Task: estimate the transition-state theory on optB88-vdW//r²SCAN+rVV10 result for the reaction Cl* + Hf(MeCp)2Me(OMe) → Me* + Hf(MeCp)2Cl(OMe) (Hf(MeCp)2Me(OMe) = methoxo(methyl)bis(methylcyclopentadienyl)hafnium) on Si(100)-(2×1), with one Cl on each dimer atom (1.18 nm² cell, gas at 10 Pa) (remark: r2SCAN+rVV10 missed its lab check on sticking probabilities; a lower path may exist; the saddle covers only part of the step).
Answer: log10 of the net rate per site in s⁻¹, ignoring competing reactions (150 °C) -1.7, log10 of the net rate per site in s⁻¹, ignoring competing reactions (250 °C) -1.9, log10 of the net rate per site in s⁻¹, ignoring competing reactions (350 °C) -2.0 and log10 of the net rate per site in s⁻¹, ignoring competing reactions (450 °C) -2.1

Task: estimate the rev-vdW-DF2//r²SCAN+rVV10 result for the reaction Si-H* + Hf(NEtMe)4 → Si-Hf(NEtMe)3* + HNEtMe (Hf(NEtMe)4 = tetrakis(ethylmethylamido)hafnium) on Si0.5Ge0.5(100)-(2×1):H (1 H per dimer atom) (1.22 nm² surface unit cell) (remark: not checked against measurements; one random arrangement of the alloy).
Answer: reaction energy (from the separated reactants to the adsorbed products) -0.48 eV, reaction energy (from the separated reactants to the separated products) -0.14 eV, reaction energy (from the separated reactants to the separated products, with the surface annealed) -0.26 eV and desorption energy of the gaseous product 0.34 eV

Q: What does optB88-vdW//r²SCAN+rVV10 give for the reaction CoCp(CO)2 → Co(C5H5)(CO)* + CO* (CoCp(CO)2 = dicarbonyl(cyclopentadienyl)cobalt) at a full inhibitor layer of acetylacetone (enol) (bound by Hacac → C5H7O2* + ½ H2; 2.7 per nm²) on pristine Co(0001) (1.47 nm² surface unit cell) (remark: not checked against measurements; the inhibitors move aside, over an unknown barrier)?
A: The reaction energy (from the separated reactants to the adsorbed products) is -1.49 eV.

Q: What does transition-state theory on optB88-vdW//r²SCAN+rVV10 give for the reaction C10H23Si* + H2O → C10H24OSi + H* at a full inhibitor layer of (dimethylamino)dimethyl(octyl)silane (bound by SiMe2(nOct)(NMe2) + H* → SiC10H23* + C2H7N; 2.8 per nm²) on amorphous SiO2 with 4.1 OH per nm² (1.45 nm² cell, gas at 10 Pa) (remark: r2SCAN+rVV10 missed its lab check on layers' densities and losses; one patch of a glass that a learned potential made; the reference surface relaxed to a lower form; the slab has a lower form)?
A: The Arrhenius activation energy of the reaction from the adsorbed state (250 °C) is 1.07 eV, the log10 of the rate constant of the reaction from the adsorbed state in s⁻¹ (250 °C) is -0.4, the log10 of the reverse rate constant in s⁻¹ (250 °C) is 1.9, the Arrhenius activation energy of desorption of the gaseous product (250 °C) is 1.71 eV, the log10 of the rate constant of desorption of the gaseous product in s⁻¹ (250 °C) is 3.0 and the log10 of the reaction probability per collision (250 °C) is -12.5.

Q: What does transition-state theory on r²SCAN+rVV10 give for bis(cyclopentadienyl)cobalt adsorbed on a full inhibitor layer of acetic acid (bound by AcOH → C2H3O2* + ½ H2; 7.6 per nm²), less one molecule per cell, on pristine Ru(0001) (1.57 nm² surface unit cell) (remark: not checked against measurements; with estimated vibrations)?
A: The log10 of the rate constant of molecular desorption in s⁻¹ (150 °C) is 12.5.

Q: What does transition-state theory on r²SCAN+rVV10 give for the reaction Ru(tmm)(CO)3 → Ru(tmm)(CO)2* + CO* (Ru(tmm)(CO)3 = tricarbonyl(trimethylenemethane)ruthenium) at a full inhibitor layer of CF3COOH (bound by CF3COOH → C2O2F3* + ½ H2; 6.1 per nm²), less one molecule per cell, on pristine Cu(111) (supercell area 1.48 nm², p_gas = 10 Pa) (remark: not checked against measurements; a surface atom is drawn up, over an unknown barrier; an unconfirmed saddle; the inhibitors move aside, over an unknown barrier; with estimated vibrations)?
A: The log10 of the prefactor of the reaction from the adsorbed state in s⁻¹ (250 °C) is 12.6 and the log10 of the rate constant of the reaction from the adsorbed state in s⁻¹ (250 °C) is -8.7.

Task: estimate the r²SCAN+rVV10 result for the reaction Cl* + RuO4 → RuO4Cl* (bound by one of its O in the place of that Cl) on (0001) surface of β-Si3N4 bearing 6.0 chlorine atoms and 6.0 NH groups per square nanometer (1.50 nm² surface unit cell) (remark: this method missed its lab check on barriers; a lower path may exist).
Answer: activation barrier (from the adsorbed state) 1.77 eV and transition-state energy (relative to the separated reactants) 1.49 eV

Task: estimate the transition-state theory on HSE06-D3(BJ)//r²SCAN+rVV10 result for the reaction [C7H5O2]* + Hf(NMe2)4 → NMe2* + [C7H5O2]Hf(NMe2)3* (Hf(NMe2)4 = tetrakis(dimethylamido)hafnium) at a full inhibitor layer of benzoic acid (bound by PhCOOH + OH* → C7H5O2* + H2O; 5.0 per nm²), less one molecule per cell, on amorphous HfO2 with 6.7 OH/nm² (supercell area 1.19 nm², p_gas = 10 Pa) (remark: not checked against measurements; from a constrained structure, not a true saddle; one patch of a glass that a learned potential made; with estimated vibrations).
Answer: log10 of the rate constant of the reaction from the adsorbed state in s⁻¹ (250 °C) -31.5

Task: estimate the r²SCAN+rVV10 result for the reaction [CH3O]* + Mo(CO)6 → [CH3O]Mo(CO)5* + CO at a full inhibitor layer of trimethoxy(phenyl)silane (bound by SiPh(OMe)3 → SiC8H11O2* + CH3O*; 1.1 per nm²) on bare TiN(100) slab (1.78 nm² surface unit cell) (remark: not checked against measurements; an unconfirmed saddle).
Answer: transition-state energy (relative to the separated reactants) 0.47 eV and activation barrier (from the adsorbed state) 1.56 eV

Task: estimate the r²SCAN+rVV10 result for bis(cyclopentadienyl)ruthenium adsorbed on bare (010) surface plane of NiSi (Pnma indexing, shortest cell edge along b) (1.13 nm² surface unit cell) (remark: the adsorbed molecule has a nearly broken bond; the slab has a lower form).
Answer: shortest distance from the molecule's Ru to the surface's Si 2.34 Å, shortest distance from the molecule's C to the surface's Si 1.99 Å, shortest distance from the molecule's C to the surface's Ni 2.31 Å, elongation of the molecule's most stretched Ru-C bond on adsorption 103 % and net Bader charge of the adsorbed molecule -0.76 e

Q: What does rev-vdW-DF2//r²SCAN+rVV10 give for the reaction Si-H* + MoCl5 → Si-Cl* + MoHCl4 on hydrogen-terminated 4H-SiC(0001) surface with one H bonded to each topmost Si (0.98 nm² surface unit cell) (remark: not checked against measurements; on the hexagonally stacked one of this polytype's two terraces)?
A: The reaction energy (from the separated reactants to the adsorbed products) is -0.58 eV, the reaction energy (from the separated reactants to the separated products) is -0.23 eV and the desorption energy of the gaseous product is 0.34 eV.

Q: What does r²SCAN+rVV10 give for the reaction MoO2(acac)2 → C10H13MoO6* + H* (by C-H scission; MoO2(acac)2 = bis(acetylacetonato)dioxomolybdenum) at a full inhibitor layer of butanethiol (bound by BuSH → C4H9S* + ½ H2; 6.1 per nm²), less one molecule per cell, on pristine W(110) (1.48 nm² surface unit cell) (remark: not checked against measurements; the reference layer relaxed to a lower form)?
A: The reaction energy (from the separated reactants to the adsorbed products) is 0.08 eV.

Task: estimate the transition-state theory on optB88-vdW//r²SCAN+rVV10 result for the reaction O-H* + MoO2Cl2 → O-MoO2Cl* + HCl at a full inhibitor layer of aniline (bound by aniline + OH* → C6H6N* + H2O; 3.6 per nm²), less one molecule per cell, on OH-terminated wz-CoO(0001), 5.7 bridge-bonded OH per nm², a model for cobalt's native oxide (supercell area 1.40 nm², p_gas = 10 Pa) (remark: not checked against measurements; the reference layer relaxed to a lower form; this method nearly closes the oxide's gap; with estimated vibrations).
Answer: log10 of the net rate per site in s⁻¹, ignoring competing reactions (250 °C) 0.9, log10 of the net rate per site in s⁻¹, ignoring competing reactions (400 °C) 3.4 and log10 of the net rate per site in s⁻¹, ignoring competing reactions (550 °C) 3.9

Q: What does transition-state theory on rev-vdW-DF2//r²SCAN+rVV10 give for the reaction [C6H5O3P]H* + MoCl5 → [C6H5O3P]MoCl4* + HCl at a full inhibitor layer of phenylphosphonic acid (bound by PhPO3H2 + OH* → PC6H6O3* + H2O; 3.6 per nm²), less one molecule per cell, on amorphous Al2O3 with 7.2 OH/nm² (supercell area 1.11 nm², p_gas = 10 Pa) (remark: not checked against measurements; an unconfirmed saddle; one patch of a glass that a learned potential made; the reference layer relaxed to a lower form; the slab has a lower form; with estimated vibrations)?
A: The log10 of the rate constant of the reaction from the adsorbed state in s⁻¹ (400 °C) is -0.7.

Q: What does transition-state theory on r²SCAN+rVV10 (no better than guessing on published processes) give for the initial uptake of (cyclopentadienyl)trimethoxohafnium with no inhibitor on clean Cu(111) vs. SiOCH modelled as methylated a-SiO2 with 2.8 Si-CH3/nm² and 1.4 OH/nm² (precursor partial pressure 10 Pa) (remark: this method missed its lab check on sticking probabilities; first steps on ideal surfaces, not a film's selectivity; one patch of a glass that a learned potential made; the limits are for a further step that takes 1 s or no time; the slab may have a lower form; this approach missed its lab check on selectivity)?
A: The lower limit of log10 of the uptake rate on Cu(111) over that on SiOCH (250 °C) is -1.9 and the lower limit of log10 of the uptake rate on Cu(111) over that on SiOCH (350 °C) is -2.6.

Task: estimate the HSE06-D3(BJ)//r²SCAN+rVV10 result for the reaction Ru(chd)(cymene·H)* + H2 → RuH(chd)* + cymene·H2 (with further changes of bonds) on amorphous WO3 with 4.1 OH per nm² (a model of tungsten's native oxide), carrying the product of O-H* + Ru(cymene)(chd) → O-Ru(chd)(cymene·H)* (1.46 nm² surface unit cell) (remark: not checked against measurements; one patch of a glass that a learned potential made; other bonds change too).
Answer: reaction energy (from the separated reactants to the adsorbed products) -0.59 eV, reaction energy (from the separated reactants to the separated products) 1.04 eV and desorption energy of the gaseous product 1.63 eV

Task: estimate the transition-state theory on rev-vdW-DF2//r²SCAN+rVV10 result for the reaction Mo(CO)6 → Mo(CO)5* + CO on theta-TaN(0001), NH-terminated, with NH filling all sites of the next N layer (supercell area 0.89 nm², p_gas = 10 Pa) (remark: this method missed its lab check on sticking probabilities; a structure isn't fully relaxed; its electronic state is in doubt).
Answer: Arrhenius activation energy of the reaction from the adsorbed state (250 °C) 1.34 eV, log10 of the rate constant of the reaction from the adsorbed state in s⁻¹ (250 °C) 1.0 and log10 of the reaction probability per collision (250 °C) -13.2

Task: estimate the r²SCAN+rVV10 result for HfCl4 adsorbed on a full inhibitor layer of bis(dimethylamino)dimethylsilane (bound by SiMe2(NMe2)2 + H* → SiC4H12N* + C2H7N; 2.0 per nm²) on OH-terminated a-MoO3 (4.1 OH/nm²) as a model for molybdenum native oxide (1.46 nm² surface unit cell) (remark: not checked against measurements; one patch of a glass that a learned potential made).
Answer: molecular adsorption energy (negative if bound) -1.15 eV

Q: What does transition-state theory on optB88-vdW//r²SCAN+rVV10 (no better than guessing on published processes) give for the initial uptake of SiH3Cl with no inhibitor on clean silicon (100) with p(2×2) buckled dimers versus amorphous HfO2 with OH groups at a density of 6.7 nm⁻² (precursor partial pressure 10 Pa) (remark: r2SCAN+rVV10 missed its lab check on sticking probabilities; first steps on ideal surfaces, not a film's selectivity; one patch of a glass that a learned potential made; the limits are for a further step that takes 1 s or no time; this approach missed its lab check on selectivity; uptake on HfO2 may be too low)?
A: The lower limit of log10 of the uptake rate on bare Si over that on HfO2 (400 °C) is -0.6, the lower limit of log10 of the uptake rate on bare Si over that on HfO2 (500 °C) is -0.5, the lower limit of log10 of the uptake rate on bare Si over that on HfO2 (600 °C) is -1.1, the upper limit of log10 of the uptake rate on bare Si over that on HfO2 (400 °C) is 4.6, the upper limit of log10 of the uptake rate on bare Si over that on HfO2 (500 °C) is 4.2 and the upper limit of log10 of the uptake rate on bare Si over that on HfO2 (600 °C) is 3.0.

Task: estimate the optB88-vdW//r²SCAN+rVV10 result for Mo(CO)6 adsorbed on bare CoSi2(111), ending in a Si-Co-Si trilayer (1.10 nm² cell) (remark: not checked against measurements; a lower, reacted state exists; includes a rearrangement of the surface; the adsorbed molecule has a nearly broken bond).
Answer: molecular adsorption energy (negative if bound) -0.25 eV

Q: What does r²SCAN+rVV10 give for the reaction Hf(OtBu)4 → Hf(OtBu)3* + OtBu* (with one of the surface's OH pulled off it and onto the Hf in the product's settled form; Hf(OtBu)4 = tetrakis(tert-butoxo)hafnium) on amorphous InGaZnO4 with 6.9 OH/nm² (2.33 nm² surface unit cell) (remark: this method missed its lab check on barriers; a lower path may exist; one patch of a glass that a learned potential made; the slab has a lower form)?
A: The transition-state energy (relative to the separated reactants) is -1.19 eV.

Task: estimate the transition-state theory on rev-vdW-DF2//r²SCAN+rVV10 result for the reaction [C4H9S]* + MoO2Cl2 → Cl* + [C4H9S]MoO2Cl at a full inhibitor layer of butanethiol (bound by BuSH → C4H9S* + ½ H2; 5.7 per nm²), less one molecule per cell, on pristine Ir(111) (supercell area 1.59 nm², p_gas = 10 Pa) (remark: not checked against measurements; from a constrained structure, not a true saddle; the adsorbed precursor is ionized, so this holds only at about one per cell; the products lie above the transition state; the separated products may be too high; the top may be a constrained point on the way into the layer; with estimated vibrations).
Answer: log10 of the net rate per site in s⁻¹, ignoring competing reactions (250 °C) -6.5, log10 of the net rate per site in s⁻¹, ignoring competing reactions (400 °C) -3.8 and log10 of the net rate per site in s⁻¹, ignoring competing reactions (550 °C) -2.1

Q: What does transition-state theory on optB88-vdW//r²SCAN+rVV10 give for the reaction C4H9S* + H2O → BuSH + OH* at a full inhibitor layer of butanethiol (bound by BuSH → C4H9S* + H*; 5.1 per nm²) on bare C54-phase TiSi2(001) (supercell area 1.57 nm², p_gas = 10 Pa) (remark: r2SCAN+rVV10 missed its lab check on layers' densities and losses; a higher saddle may lie on the way; the slab has a lower form)?
A: The Arrhenius activation energy of the reaction from the adsorbed state (250 °C) is 0.31 eV, the log10 of the rate constant of the reaction from the adsorbed state in s⁻¹ (250 °C) is 8.2, the log10 of the reverse rate constant in s⁻¹ (250 °C) is 9.8 and the log10 of the reaction probability per collision (250 °C) is -5.8.

Task: estimate the r²SCAN+rVV10 result for the reaction MoF6 → MoF4* + F* + F* at a full inhibitor layer of acetic acid (bound by AcOH → C2H3O* + O* + ½ H2; 3.9 per nm²), less one molecule per cell, on pristine Mo(110) (1.54 nm² surface unit cell) (remark: not checked against measurements; other bonds change too).
Answer: reaction energy (from the separated reactants to the adsorbed products) -2.73 eV